First-principles data

DFT (PBE) predicts that the (001) surface of rock-salt TaC in Fm-3m (9.0 Å film) has an E_surf of 1.57 J m-2. Experiment gives TaC (phase not stated) a mean surface energy of 1.29 J/m² (1373 K).
DFT (PBEsol) gives the (010) surface of HfZrTiN3 in Imm2 (4.4 Å film) an E_surf of 1.61 J m-2.